Compound & Space group & System & Method & Result \\
\hline
Zn2CdTe3 (zinc cadmium telluride) & Cmc2_1 & - & PBE & volume 31.6 Å³ per atom \\
SrPbCuO3 (strontium lead copper oxide) & Imm2 & at 2.5 GPa & PBEsol & unit cell dimension a 3.473 Å; lattice parameter b 3.910 Å; c-axis lattice parameter 12.57 Å; mass per unit volume 7.906 g/cc; average distance from each atom to its closest neighbor 2.118 Å; shortest Sr–X distance (X in the first shell) 2.485 Å \\
Ba7CaSn8O24 (barium calcium tin oxide) & Pm-3m & - & rigid-ion Morse (force field) & Voigt–Reuss–Hill shear modulus 91.05 GPa; Young's modulus (Voigt–Reuss–Hill average) 228.3 GPa; elastic stiffness c11 269.4 GPa; elastic stiffness c12 97.04 GPa; elastic stiffness c44 94.44 GPa; νH 0.254 \\
intermetallic Cu2ZrPd & P4/mmm & - & PBE & density of states within about 0.2 eV of the Fermi energy 0.796 states/eV per atom; average band velocity magnitude at EF 3.562 10⁵ m/s \\
intermetallic Ti4Cu5Ni & P4/mmm & on the lattice of Ti4Co5Ni & PBE & average distance from each atom to its closest neighbor 2.534 Å; mean first-shell distance ⟨R⟩ for the Cu site 2.694 Å \\
TiNiGe2 & Pmn21 & -2.25% biaxial strain in the (001) plane & r2SCAN & largest Ni–ligand distance in the first coordination shell 2.732 Å; lattice strain perpendicular to the (001) planes 1.442 % \\
SnSiO4 & C2 & - & LDA & effective mass of electrons 0.71 m₀ \\
Cd3ZnSe4 (cadmium zinc selenide) & P3m1 & -1.5% biaxial strain in the (0001) plane & Stillinger-Weber (force field) & E_strained − E_unstrained 4.652 meV/atom; direction-averaged in-plane stress σip (positive for tension) -1.919 GPa \\